First-principles data

At the r²SCAN+SOC level, Hf$_{2}$GaC (R3m, no. 160) shows an average DOS within approximately ±0.2 eV of the Fermi level of 0.243 states/eV per atom, an average Fermi velocity of 6.386 10⁵ m/s and an energy difference ΔE with respect to the P63/mmc phase of 37.14 meV per atom. According to PBEsol+DMFT, Mn2OSe (I-42d) (on the lattice of Zn2OSe) has a largest long-lived d-shell local moment in the paramagnetic state of 4.751 μ_B and a largest unscreened (instantaneous) d-shell local moment of 4.777 μ_B. According to SevenNet-0 (machine-learned potential), Sr$_{2}$BaAl (P4mm, no. 99) has a lowest zone-center optical phonon frequency (negative if imaginary) of 40.98 cm-1. At the r²SCAN level, HfZr$_{2}$Pt$_{3}$Sn$_{3}$ (Amm2, no. 38) (remark: without LO-TO splitting) shows a top zone-centre optical mode of 202 cm-1.